With r2SCAN, we obtain for YOsPO (space group P4/nmm) an Y–O nearest-neighbor distance of 2.25 Å and an Os–P nearest-neighbor distance of 2.33 Å.
Calculations on rhombohedral RbBi(SeO4)2 (space group R-3) with r2SCAN yield an electron density-of-states effective mass of 0.67 mₑ, an effective density of states in the conduction band at 300 K of 1.4e+19 cm⁻³, a gap to the next-higher conduction band of 1.26 eV, a hole effective mass mp* of 5.4 mₑ, a mh* (DOS) of 12 mₑ and a Nv at 300 K of 1.1e+21 cm⁻³.
With r2SCAN, we obtain for Mg2Pd6Te (space group P-62m) a mean atoms-in-molecules (AIM) charge on Mg of 1.59 e, a mean atoms-in-molecules (AIM) charge on Pd of -0.58 e and a mean atoms-in-molecules (AIM) charge on Te of 0.30 e.
With r2SCAN, we obtain for La8In (space group C2/m) a volume-specific absorption cross-section σ_abs/V of a small sphere in H₂O (400–700 nm) of 14 μm²/μm³ and a volume-specific absorption cross-section σ_abs/V of a small sphere in H₂O (700–1350 nm) of 3.4 μm²/μm³.
With r2SCAN, we obtain for V4GaC2P (space group P-6m2) an average interband dielectric loss factor ε″ over the 800–2500 nm band of 34.
Calculations on orthorhombic IrAsS (space group Pmn21) with r2SCAN yield a computed smallest direct gap including spin–orbit coupling (SOC) of 1.64 eV.
With r2SCAN+rVV10, we obtain for monoclinic RbPbVS4 (space group P21/m) a computed band gap of 1.77 eV.
With r2SCAN, we obtain for Mg2AgGe2 (space group P4/mbm) a per-atom electron population of the occupied Ag(4d) states of 9.8, a centre of gravity of the occupied Ag 4d states with respect to the Fermi energy of -5.35 eV, a per-atom electron population of the occupied Ge(4s) states of 1.7, a centre of gravity of the occupied Ge 4s states with respect to the Fermi energy of -8.77 eV, a per-atom electron population of the occupied Ge(4p) states of 3.7 and a centre of gravity of the occupied Ge 4p states with respect to the Fermi energy of -3.28 eV.
Calculations on cubic TiAuAl (space group F-43m) with r2SCAN yield a stiffness coefficient c11 of 189 GPa, a stiffness coefficient c12 of 102 GPa and a stiffness coefficient c44 of 77.4 GPa.
With r2SCAN, we obtain for hexagonal potassium strontium fluorocarbonate (space group P-6m2) an average QTAIM atomic volume of K of 20.5 Å³, an average QTAIM atomic volume of Sr of 16.3 Å³, an average QTAIM atomic volume of C of 3.5 Å³, an average QTAIM atomic volume of O of 16.4 Å³ and an average QTAIM atomic volume of F of 19.0 Å³.
With r2SCAN+rVV10, we obtain for Rb2LaInBr6 (space group P21/c) an EFG Vzz (Rb) of -1.77 ×10²¹ V/m², an EFG asymmetry parameter η at the Rb site of 0.66, an absolute value of the nuclear quadrupole coupling constant of rubidium of 5.71 MHz, a Rb NQR frequency ν_NQR (highest line) of 3.05 MHz, an EFG Vzz (La) of 1.41 ×10²¹ V/m² and an EFG asymmetry parameter η at the La site of 0.98.
With r2SCAN, we obtain for tetragonal Sc2PtAl8 (space group P4/mmm) a 3d-projected local density of states at the Fermi level per eV per scandium atom of 0.55, a 5d-projected local density of states at the Fermi level per eV per platinum atom of 0.13 and a 3p-projected local density of states at the Fermi level per eV per aluminum atom of 0.19.
With r2SCAN, we obtain for orthorhombic sodium metagermanate (space group Cmc21) a stiffness coefficient c11 of 118 GPa, a stiffness coefficient c12 of 54.6 GPa, a stiffness coefficient c13 of 34.2 GPa, a stiffness coefficient c22 of 98.3 GPa, a stiffness coefficient c23 of 37.3 GPa and a stiffness coefficient c33 of 88.2 GPa.
Calculations on tetragonal BaIn2Te4 (space group I4/m) with HSE06 yield a computed band gap of 1.56 eV.
Calculations on monoclinic KSmP2S7 (space group P21/c) with r2SCAN yield an EFG Vzz (K) of 0.37 ×10²¹ V/m², an EFG asymmetry parameter η at the K site of 0.96, an absolute value of the nuclear quadrupole coupling constant of potassium of 0.533 MHz and a K NQR frequency ν_NQR (highest line) of 0.305 MHz.
With r2SCAN, we obtain for cubic ScHfCoRh (space group F-43m) a per-atom electron population of the occupied Sc(3d) states of 1.9, a centre of gravity of the occupied Sc 3d states with respect to the Fermi energy of -2.47 eV, a per-atom electron population of the occupied Hf(5d) states of 3.0, a centre of gravity of the occupied Hf 5d states with respect to the Fermi energy of -2.67 eV, a per-atom electron population of the occupied Co(3d) states of 7.8 and a centre of gravity of the occupied Co 3d states with respect to the Fermi energy of -2.24 eV.
Calculations on orthorhombic Nb3BAs (space group Cmcm) with r2SCAN yield a g(EF) of 0.47 per eV per atom.
With r2SCAN, we obtain for ZrRhZn (space group Cmcm) a wavelength of the reflectance dip of 500 nm and a reflectivity at the dip of 42 %.
Calculations on rhombohedral Ca2LaPaS6 (space group R3) with r2SCAN+rVV10 yield a ΔEf of -2.19 eV atom⁻¹.
With r2SCAN, we obtain for tetragonal Hf2NbGe (space group P4/mmm) a bulk resistivity times mean free path along the axis where the product is largest of 16.6 ×10⁻¹⁶ Ω m².
With r2SCAN+rVV10, we obtain for Ba3MnThS6 (space group R-3c) a ΔEf of -2.22 eV atom⁻¹.
With r2SCAN+rVV10, we obtain for hexagonal Ca6AuSb2 (space group P-62m) an average QTAIM atomic volume of Ca of 16.7 Å³, an average QTAIM atomic volume of Au of 60.2 Å³ and an average QTAIM atomic volume of Sb of 54.8 Å³.
With r2SCAN shifted to the HSE06 gap, we obtain for SrLa3MgAlO8 (space group Amm2) a threshold energy for direct absorption of 1 per micrometer of 5.16 eV, a computed optical absorption onset relative to Eg of 0.99 eV, a threshold energy for direct absorption of 10 per micrometer of 6.09 eV, an α_direct at λ = 589 nm of 0.00 per μm and an ideal solar conversion efficiency of a 0.5 micron thick PV cell without phonon-assisted absorption of 0.0 %.
With r2SCAN, we obtain for TiIr4Ga3 (space group Pmma) a 3d-projected local density of states at the Fermi level per eV per titanium atom of 0.32, a 5d-projected local density of states at the Fermi level per eV per iridium atom of 0.54, a 4s-projected local density of states at the Fermi level per eV per gallium atom of 0.037 and a 4p-projected local density of states at the Fermi level per eV per gallium atom of 0.12.